Simulation summary

TaN [P-6m2], C trapped at a vacancy of N, C next to 6 Ta | r²SCAN | closest C-Ta contact: 2.22 Å | off-centre distance of carbon from the closest ideal nitrogen site (vacated): 0.00 Å